Calculations on VRhBi (F$\bar{4}$3m, cubic) with r2SCAN+rVV10 yield a density ρ of 10.17 g cm⁻³, an E$_{compound}$ − E$_{competing}$ phases of 195 meV atom⁻¹, a cohesive energy of 4.55 eV atom⁻¹ and a DOS at E$_F$ of 0.57 per eV per atom.
With r2SCAN meta-GGA, we obtain for Tc$_5$RuSb (Cmce, orthorhombic) a density ρ of 10.30 g cm⁻³, an E$_{compound}$ − E$_{competing}$ phases of 71 meV atom⁻¹, a cohesive energy of 5.74 eV atom⁻¹ and a DOS at E$_F$ of 0.81 per eV per atom.
Calculations on CuMn2O3 (C2/m) with r2SCAN+U yield a density ρ of 5.27 g cm⁻³, an E$_{compound}$ − E$_{competing}$ phases of 63 meV atom⁻¹ and a DOS at E$_F$ of 0.08 per eV per atom.
Calculations on Sr$_2$AlSbO$_5$ (P$\bar{1}$, triclinic) with r2SCAN meta-GGA yield a density ρ of 4.61 g cm⁻³, an E$_{compound}$ − E$_{competing}$ phases of 29 meV atom⁻¹ and a cohesive energy of 5.42 eV atom⁻¹.